First-principles data

Crystal & Case & Theory & Remark & Result \\
\hline
reaction AlH3(N(CH3)3)* → AlH2(N(CH3)3)* + H* on Al/Ir-terminated IrAl(110) precovered with 3.9 Al per nm² & supercell area of 1.02 nm² & r²SCAN+rVV10//rev-vdW-DF2 & the same calculation in rev-vdW-DF2 missed its lab check on clean surfaces' barriers; the surface itself rearranges; the barrier may be far too high, as the path may not begin at the reactant's lowest pose; the saddle has no imaginary mode on a rigid slab; an earlier saddle may be higher & transition-state energy relative to the adsorbed reactant 0.30 eV \\
the reaction Co(CH2CHCH2)(CO)3* → Co(CH2CHCH)(CO)3* + H* on Co/Si-terminated CoSi(100) precovered with 14.1 Si per nm² & 1.56 nm² cell & r²SCAN+rVV10//rev-vdW-DF2 & the same calculation in rev-vdW-DF2 missed its lab check on clean surfaces' barriers; the surface itself rearranges; the slab's lower magnetic state isn't used & transition-state energy relative to the adsorbed reactant 1.27 eV \\
the reaction Al(CH3CH(CH2)CH3)2(N(CH3)2)* → Al(CH3CH(CH2)CH3)2* + N(CH3)2* on Al-terminated D023-ZrAl3(110) & - & optB88-vdW//rev-vdW-DF2 & the same calculation in rev-vdW-DF2 missed its lab check & transition-state energy relative to the adsorbed reactant 0.58 eV; transition-state level on the energy profile, with the gas-phase reactant as zero -1.55 eV \\
reaction CH* → C* + H* on Al/Cu-terminated η2-CuAl(001) (axes b < c < a) & - & rev-vdW-DF2 & this method missed its lab check & transition-state energy relative to the adsorbed reactant 1.92 eV \\